Relaxed structures from a DFT study of Ru substituting for W at the coincidence interface of tetragonal WSi2(110) with N-terminated TiN(111)

They can include metastable forms and reference structures, such as a clean host or a free molecule. Learned potentials proposed many of the starting structures, and made any amorphous part.

A slab (N36RuSi52Ti27W25), relaxed in r2SCAN with the first 30 atoms held:
141
Lattice="9.0291 0 0 4.4596 7.8509 0 0 0 35.81" pbc="T T F"
Ti 9.008 3.496 12.332
Ti 1.488 0.871 12.423
Ti 7.527 0.857 12.367
Ti 6.018 3.502 12.382
Ti 4.458 6.132 12.35
Ti 7.488 6.1 12.364
Ti 10.525 6.139 12.375
Ti 4.536 0.872 12.461
Ti 3.003 3.52 12.505
N 0.054 0.028 13.44
N 6.02 0.035 13.446
N 10.409 2.684 13.41
N 3.004 5.223 13.431
N 7.472 7.735 13.411
N 4.603 2.68 13.467
N 8.992 5.24 13.517
N 7.53 2.649 13.585
N 6.009 5.255 13.58
Si 9.947 2.996 15.145
W 7.517 4.397 15.073
Si 7.518 1.8 15.235
Si 5.136 3.008 15.206
Si 5.261 5.669 15.233
Si 9.708 5.662 15.187
Si 7.502 7.181 15.15
W 0.703 0.423 15.442
W 5.338 0.416 15.47
W 2.986 4.462 15.484
Si 2.984 1.752 15.637
Si 12.005 7.001 15.594
N 0.004 0.006 6.504
N 3.015 0.007 6.503
N 6.024 0.007 6.506
N 1.492 2.623 6.503
N 4.501 2.624 6.509
N 7.509 2.622 6.502
N 2.978 5.239 6.507
N 5.985 5.24 6.502
N 8.997 5.241 6.499
Ti 6.004 1.746 7.249
Ti 9.016 1.747 7.241
Ti 4.481 4.364 7.25
Ti 7.492 4.364 7.228
Ti 10.502 4.364 7.243
Ti 5.968 6.983 7.241
Ti 8.979 6.983 7.241
Ti 11.988 6.981 7.25
Ti 2.996 1.747 7.251
N 1.523 0.889 8.785
N 4.514 0.888 8.792
N 7.529 0.887 8.778
N 2.999 3.493 8.793
N 6.004 3.5 8.792
N 9.022 3.5 8.787
N 4.487 6.113 8.779
N 7.495 6.121 8.787
N 10.5 6.115 8.782
Ti 0.012 0.014 9.908
Ti 3.028 0.015 9.899
Ti 6.038 0.016 9.918
Ti 1.509 2.629 9.9
Ti 4.508 2.627 9.926
Ti 7.519 2.621 9.881
Ti 2.988 5.245 9.919
Ti 5.99 5.25 9.88
Ti 9.018 5.254 9.875
N 6.025 1.76 11.137
N 9.027 1.759 11.118
N 4.503 4.373 11.138
N 7.501 4.371 11.124
N 10.514 4.376 11.126
N 5.984 6.986 11.118
N 8.995 6.986 11.127
N 3.016 1.759 11.155
N 12.002 6.991 11.154
Si 8.593 5.017 17.495
Si 6.386 1.12 17.64
W 8.63 2.421 17.616
Si 6.395 3.738 17.564
Si 10.87 3.747 17.635
Si 4.115 5.024 17.646
W 6.354 6.332 17.618
Si 8.614 7.625 17.631
Si 1.86 1.098 17.708
W 4.14 2.425 17.69
W 10.854 6.335 17.698
Si 13.128 7.657 17.679
W 0.749 0.452 19.92
W 5.262 0.457 19.919
Si 3.015 1.771 19.918
Si 7.527 1.776 19.887
Si 5.252 3.072 19.922
Si 9.745 3.07 19.896
W 2.983 4.372 19.918
W 7.497 4.378 19.895
Si 5.246 5.691 19.887
Si 9.741 5.685 19.91
Si 7.47 6.981 19.892
Si 11.972 6.982 19.913
Si 1.871 1.107 22.177
Si 6.385 1.102 22.172
W 4.128 2.425 22.181
W 8.635 2.417 22.173
Si 6.386 3.734 22.172
Si 10.889 3.728 22.179
Si 4.096 5.028 22.177
Si 8.61 5.027 22.189
W 6.354 6.34 22.165
W 10.867 6.334 22.178
Si 8.611 7.653 22.175
Si 13.116 7.652 22.179
W 5.262 0.449 24.415
W 0.747 0.454 24.41
Si 5.241 5.694 24.436
Si 7.483 7.008 24.429
Si 3.001 1.757 24.452
Si 7.505 1.768 24.457
Si 5.248 3.062 24.471
Si 9.755 3.075 24.46
W 2.972 4.37 24.451
W 7.507 4.385 24.455
Si 9.752 5.68 24.502
Si 11.978 6.994 24.464
W 8.631 2.38 26.639
W 6.301 6.382 26.613
Si 1.847 1.075 26.725
W 4.157 2.412 26.664
Si 4.086 5.078 26.656
W 10.857 6.377 26.744
Si 8.611 7.718 26.732
Si 13.127 7.724 26.712
Si 6.383 1.072 26.769
Si 10.919 3.569 26.763
Si 6.364 3.754 26.79
Si 8.528 5.207 26.773
Ru 9.612 4.299 28.586
Si 5.312 5.554 28.732
Si 7.635 2.957 28.825
W 3.243 4.297 28.787
Si 5.3 2.921 28.941
Si 10.806 6.271 29.188

A slab (N36RuSi52Ti27W25), relaxed in r2SCAN with the first 30 atoms held:
141
Lattice="9.0291 0 0 4.4596 7.8509 0 0 0 35.81" pbc="T T F"
Ti 9.008 3.496 12.332
Ti 1.488 0.871 12.423
Ti 7.527 0.857 12.367
Ti 6.018 3.502 12.382
Ti 4.458 6.132 12.35
Ti 7.488 6.1 12.364
Ti 10.525 6.139 12.375
Ti 4.536 0.872 12.461
Ti 3.003 3.52 12.505
N 0.054 0.028 13.44
N 6.02 0.035 13.446
N 10.409 2.684 13.41
N 3.004 5.223 13.431
N 7.472 7.735 13.411
N 4.603 2.68 13.467
N 8.992 5.24 13.517
N 7.53 2.649 13.585
N 6.009 5.255 13.58
Si 9.947 2.996 15.145
W 7.517 4.397 15.073
Si 7.518 1.8 15.235
Si 5.136 3.008 15.206
Si 5.261 5.669 15.233
Si 9.708 5.662 15.187
Si 7.502 7.181 15.15
W 0.703 0.423 15.442
W 5.338 0.416 15.47
W 2.986 4.462 15.484
Si 2.984 1.752 15.637
Si 12.005 7.001 15.594
N 0.003 0.006 6.504
N 3.014 0.007 6.503
N 6.023 0.007 6.507
N 1.492 2.623 6.504
N 4.501 2.624 6.509
N 7.509 2.622 6.502
N 2.977 5.239 6.507
N 5.985 5.24 6.502
N 8.997 5.24 6.5
Ti 6.003 1.746 7.249
Ti 9.016 1.747 7.241
Ti 4.48 4.364 7.25
Ti 7.491 4.364 7.228
Ti 10.502 4.364 7.243
Ti 5.968 6.983 7.241
Ti 8.979 6.983 7.242
Ti 11.988 6.981 7.25
Ti 2.996 1.747 7.251
N 1.523 0.889 8.785
N 4.514 0.888 8.792
N 7.529 0.887 8.779
N 2.999 3.492 8.793
N 6.003 3.5 8.792
N 9.021 3.5 8.787
N 4.487 6.113 8.779
N 7.495 6.121 8.787
N 10.5 6.115 8.782
Ti 0.012 0.014 9.908
Ti 3.028 0.015 9.899
Ti 6.038 0.016 9.918
Ti 1.509 2.629 9.9
Ti 4.508 2.627 9.926
Ti 7.519 2.621 9.881
Ti 2.988 5.245 9.92
Ti 5.99 5.25 9.88
Ti 9.018 5.254 9.875
N 6.025 1.76 11.137
N 9.026 1.759 11.118
N 4.503 4.373 11.138
N 7.501 4.371 11.124
N 10.514 4.376 11.126
N 5.984 6.985 11.118
N 8.995 6.986 11.127
N 3.016 1.759 11.155
N 12.002 6.991 11.154
Si 8.595 5.017 17.495
Si 6.388 1.12 17.64
W 8.632 2.421 17.617
Si 6.397 3.738 17.561
Si 10.872 3.747 17.636
Si 4.117 5.024 17.645
W 6.355 6.331 17.618
Si 8.616 7.625 17.631
Si 1.861 1.098 17.708
W 4.142 2.424 17.69
W 10.856 6.336 17.7
Si 13.13 7.657 17.679
W 0.751 0.452 19.921
W 5.266 0.458 19.921
Si 3.017 1.769 19.916
Si 7.532 1.775 19.887
Si 5.255 3.072 19.918
Si 9.749 3.07 19.898
W 2.985 4.371 19.918
W 7.501 4.379 19.895
Si 5.249 5.691 19.885
Si 9.745 5.684 19.909
Si 7.473 6.982 19.89
Si 11.974 6.982 19.915
Si 1.871 1.105 22.176
Si 6.392 1.103 22.172
W 4.129 2.426 22.178
W 8.641 2.418 22.178
Si 6.395 3.734 22.167
Si 10.892 3.726 22.187
Si 4.097 5.027 22.173
Si 8.617 5.027 22.188
W 6.357 6.339 22.165
W 10.875 6.328 22.181
Si 8.617 7.651 22.169
Si 13.121 7.651 22.183
W 5.282 0.434 24.404
W 0.748 0.455 24.42
Si 3.007 1.744 24.433
Si 5.252 3.057 24.436
Si 5.242 5.692 24.423
Si 7.49 7.003 24.421
Si 7.524 1.761 24.471
Si 9.751 3.066 24.488
W 2.97 4.379 24.478
W 7.513 4.385 24.455
Si 9.761 5.688 24.506
Si 11.989 7.001 24.473
W 4.196 2.374 26.607
W 6.313 6.386 26.584
W 8.645 2.425 26.703
Si 6.375 3.678 26.691
Si 4.133 5.089 26.656
Si 8.611 7.711 26.716
Si 6.393 1.037 26.758
Si 1.84 1.054 26.751
Si 11.016 3.521 26.764
Si 8.512 5.211 26.776
W 10.864 6.334 26.787
Si 13.137 7.718 26.771
W 9.747 4.343 28.619
Ru 3.373 4.285 28.689
Si 5.669 5.188 28.691
Si 5.167 2.695 28.919
Si 7.447 3.284 28.888
Si 11.191 6.281 29.251

A slab (N36RuSi52Ti27W25), relaxed in r2SCAN with the first 30 atoms held:
141
Lattice="9.0291 0 0 4.4596 7.8509 0 0 0 35.81" pbc="T T F"
Ti 9.008 3.496 12.332
Ti 1.488 0.871 12.423
Ti 7.527 0.857 12.367
Ti 6.018 3.502 12.382
Ti 4.458 6.132 12.35
Ti 7.488 6.1 12.364
Ti 10.525 6.139 12.375
Ti 4.536 0.872 12.461
Ti 3.003 3.52 12.505
N 0.054 0.028 13.44
N 6.02 0.035 13.446
N 10.409 2.684 13.41
N 3.004 5.223 13.431
N 7.472 7.735 13.411
N 4.603 2.68 13.467
N 8.992 5.24 13.517
N 7.53 2.649 13.585
N 6.009 5.255 13.58
Si 9.947 2.996 15.145
W 7.517 4.397 15.073
Si 7.518 1.8 15.235
Si 5.136 3.008 15.206
Si 5.261 5.669 15.233
Si 9.708 5.662 15.187
Si 7.502 7.181 15.15
W 0.703 0.423 15.442
W 5.338 0.416 15.47
W 2.986 4.462 15.484
Si 2.984 1.752 15.637
Si 12.005 7.001 15.594
N 0.004 0.006 6.504
N 3.015 0.007 6.502
N 6.024 0.007 6.506
N 1.492 2.623 6.503
N 4.501 2.624 6.508
N 7.509 2.622 6.502
N 2.978 5.239 6.507
N 5.985 5.24 6.501
N 8.997 5.241 6.499
Ti 6.004 1.746 7.249
Ti 9.016 1.747 7.241
Ti 4.481 4.364 7.25
Ti 7.492 4.364 7.228
Ti 10.502 4.364 7.242
Ti 5.968 6.983 7.241
Ti 8.979 6.983 7.241
Ti 11.988 6.981 7.25
Ti 2.996 1.747 7.25
N 1.523 0.889 8.785
N 4.514 0.888 8.792
N 7.529 0.887 8.778
N 2.999 3.492 8.793
N 6.004 3.499 8.792
N 9.022 3.5 8.786
N 4.487 6.113 8.779
N 7.495 6.121 8.787
N 10.5 6.115 8.782
Ti 0.012 0.014 9.908
Ti 3.028 0.015 9.898
Ti 6.038 0.016 9.918
Ti 1.51 2.629 9.9
Ti 4.509 2.627 9.925
Ti 7.519 2.621 9.881
Ti 2.988 5.246 9.92
Ti 5.99 5.25 9.879
Ti 9.018 5.254 9.875
N 6.025 1.76 11.137
N 9.027 1.759 11.118
N 4.503 4.373 11.138
N 7.501 4.371 11.124
N 10.514 4.375 11.126
N 5.984 6.985 11.118
N 8.995 6.986 11.127
N 3.016 1.759 11.155
N 12.002 6.991 11.154
Si 8.594 5.018 17.495
Si 6.386 1.12 17.639
W 8.63 2.421 17.619
Si 6.396 3.739 17.56
Si 10.871 3.748 17.635
Si 4.114 5.024 17.644
W 6.354 6.332 17.62
Si 8.615 7.626 17.63
Si 1.859 1.098 17.706
W 4.141 2.425 17.692
W 10.856 6.337 17.702
Si 13.129 7.658 17.678
W 0.749 0.454 19.923
W 5.263 0.459 19.926
Si 3.015 1.771 19.914
Si 7.529 1.776 19.886
Si 5.253 3.073 19.916
Si 9.746 3.07 19.897
W 2.983 4.372 19.922
W 7.499 4.379 19.897
Si 5.248 5.693 19.882
Si 9.743 5.686 19.908
Si 7.47 6.981 19.887
Si 11.971 6.983 19.914
Si 1.867 1.107 22.171
Si 6.386 1.104 22.173
W 4.127 2.426 22.186
W 8.637 2.42 22.186
Si 6.391 3.733 22.162
Si 10.892 3.729 22.184
Si 4.093 5.027 22.167
Si 8.615 5.027 22.183
W 6.355 6.339 22.167
W 10.871 6.332 22.189
Si 8.618 7.654 22.169
Si 13.117 7.654 22.179
W 5.269 0.433 24.43
W 0.746 0.452 24.422
Si 2.999 1.746 24.436
Si 5.242 3.059 24.439
Si 5.23 5.696 24.399
Si 7.486 7.004 24.399
Si 7.519 1.763 24.486
Si 9.749 3.067 24.479
W 2.977 4.395 24.486
W 7.507 4.386 24.458
Si 9.761 5.694 24.517
Si 11.983 7 24.47
Ru 6.293 6.361 26.48
W 4.166 2.402 26.614
Si 1.847 1.03 26.721
W 8.666 2.427 26.698
Si 6.36 3.692 26.673
Si 4.145 5.09 26.677
Si 8.488 5.235 26.716
Si 8.606 7.726 26.706
Si 13.148 7.729 26.748
Si 6.38 1.067 26.818
Si 10.988 3.531 26.766
W 10.846 6.35 26.803
W 9.723 4.461 28.625
Si 5.744 5.265 28.694
W 3.297 4.304 28.785
Si 7.487 3.313 28.852
Si 5.229 2.738 28.993
Si 11.19 6.392 29.337
